the SrNiF6(11-20) surface [R-3m, #166] (7.1 Å thick layer) was studied in PBEsol, where its IP equals 8.74 eV.
Within HSE06, the (10-10) surface of In5AlAs6 [P31m] (6.4 Å film) is found to have an IP of 5.58 eV.
Within SCAN+rVV10, a (100) film of HgZnSe2 (~11 Å thick ({10-10} of the parent hexagonal lattice), outermost Se replaced by Te) is found to have an IP of 4.97 eV.
Within HISS, the CaAg2GeF8(010) surface [Cmmm, #65] (11.4 Å thick layer) is found to have an IP of 8.23 eV.
the Zr2N2O(110) surface [C2/m, #12] (11.7 Å thick layer) was studied in r2SCAN, where its IP equals 5.03 eV.
the InB4Sb5(100) surface [Imm2, #44] (7.5 Å thick layer) was studied in r2SCAN, where its IP equals 5.05 eV.
Within r2SCAN, the InAlP2(110) surface [I-42d, #122] (6.0 Å thick layer) is found to have an IP of 5.68 eV.
Within PBEsol, the CsCl2(010) surface [C2/m, #12] (4.7 Å thick layer) is found to have an IP of 6.19 eV.
Within r2SCAN, the (010) surface of Pb3SnSSe3 [Cm] (6.4 Å film) is found to have an IP of 4.58 eV.
the NaAsS2(100) surface [C2/c, #15] (13.2 Å thick layer) was studied in HSE06, where its IP equals 5.46 eV.
A neutral missing Se atom in a sheet of VSe2H (supercell size: 48 atoms) was studied in PBEsol, where its IP equals 5.53 eV.
Within r2SCAN, the (010) surface of BeCdHgTe3 [Cm] (10.9 Å film) is found to have an IP of 5.36 eV.
Within LDA, the (10-10) surface of AcOH [R-3m] (6.0 Å film) is found to have an IP of 4.09 eV.
the Sr2TiPtO6(100) surface [I4/m, #87] (11.0 Å thick layer) was studied in PBEsol, where its IP equals 5.46 eV.
The (001) surface of Tl2ReCl2Br4 [C2/m] (5.9 Å film) was studied in HSEsol (remark: not the ground state), where its IP equals 6.81 eV.
Within HSE06, the (001) surface of Nb2O2F3 [C2/c] (10.7 Å film) is found to have an IP of 4.40 eV.